DFT results

[LAK on r2SCAN geometries] reduced-density amorphous InGaZnO4 (ρ = 4.75 g cm⁻³), O atom (bonded to 2 In and 1 Ga; 3.57 Å from the defect) at an O vacancy holding two H (charge 0; as two H on metals; the missing O was bonded to 1 In, 1 Ga and 1 Zn; nearest metals Ga at 2.0 Å, Zn at 2.2 Å, In at 2.2 Å, Ga at 3.0 Å and Zn at 3.7 Å) (remark: such values missed their lab check; a learned potential made the glass): electric quadrupole coupling constant C_Q of the O-17 nucleus = 4.97 MHz